Within MACE-MPA-0 (machine-learned potential), the (11-20) surface of KPtO6I (P312) (5.2 Å film) is found to have a specific surface energy of 0.76 J m-2.

The Cr_Ge defect in Zr₅Ge₃ (P6₃/mcm, No. 193) (16.7% Cr substitution) was studied in DFT (r2SCAN), where its electronic density of states near the Fermi level (within about 0.4 eV) equals 0.691 states/eV per atom.

Te₂As₂S (R-3m, No. 166) was studied in DFT (LDA), where its incompressibility equals 42 GPa.

NaLi₃B₄C₄ (P-6m2, No. 187) was studied in LAK, where its electronic density of states near the Fermi level (within about 0.4 eV) equals 0.028 states/eV per atom and its energy of mixing ΔE_mix (reference states: NaBC and LiBC, both in space group P-6m2) equals 29.11 meV/atom.

A (010) slab of Li₂TiO₃ (C2/c, No. 15) (12.8 Å slab) was studied in WC, where its ionization potential equals 6.25 eV.

Within DFT (r2SCAN), the neutral Hᵢ defect in Sr₂SnSb₂ (P4/mbm, No. 127) (vs. pure elements, 30 atoms/cell) (remark: doubtful) is found to have a ΔEf of 0.13 eV.

The Ir_Al defect in β-Al₂TiO₅ (Cmcm, No. 63) (substitution level 1/12) was studied in DFT (LDA) (remark: doubtful: it includes the strain energy of another functional's geometry), where its substitution energy equals 7.70 eV.

The neutral V_Y defect (3-fold site) in Y₅Ga₂Sn (Fmmm, No. 69) (32-site supercell) was studied in DFT (PBEsol) (remark: doubtful: it relaxed to a cell whose proportions differ from the given one's by over 8%), where its electronic density of states near the Fermi level (within about 0.4 eV) equals 0.962 states/eV per atom.

L12 NbCo₃ was studied in BEEF-vdW, where its cell volume per atom equals 12.1 Å^3/atom.

K₂LiAlP₂ (Ibam, No. 72) was studied in DFT (r2SCAN), where its cell volume per atom equals 22.9 Å^3/atom.

Within DFT (r2SCAN), a (100) slab of ZrIn₃ (I4/mmm, No. 139) (6.3 Å slab) is found to have an average nearest-neighbor distance of 3.017 Å, a film thickness (nucleus to nucleus) of 4.386 Å and a minimum nearest-neighbour distance of 2.929 Å.

The Ta_Hf defect in Hf₂ZrIr₉ (P4/mmm, No. 123) (substitution level 1/4) was studied in DFT (r2SCAN), where its lattice parameter a equals 3.938 Å, its c-axis length equals 11.82 Å, its mean dopant-site bond length (CN = 12) equals 2.760 Å and its relative change in volume per atom equals -0.575 %.

The (11-20) surface of Al4N2PAs (P3m1) (7.0 Å film) was studied in DFT (PBEsol), where its calculated Eg^dir equals 1.376 eV.

Within DFT (PBEsol), a (10-10) slab of Nb₂W₄Mo₃ (P-3m1, No. 164) (7.8 Å slab) is found to have an electronic density of states near the Fermi level (within about 0.2 eV) of 0.851 states/eV per atom.

Sn₂SbTeSe₃ (C2, No. 5) was studied in DFT (r2SCAN), where its volumetric mass density equals 5.717 g cm⁻³, its average nearest-neighbor distance equals 2.814 Å, its lattice parameter a equals 14.09 Å, its unit-cell edge length b equals 8.327 Å, its c-axis length equals 9.935 Å and its cell angle beta (conventional cell) equals 133.8 deg.

The neutral Sc_Y defect (site 1 of 2) in La₂Y₃ScTe₆ (P-1, No. 2) (vs. pure elements, 36 atoms/cell) was studied in DFT (PBEsol), where its ΔEf equals 0.62 eV.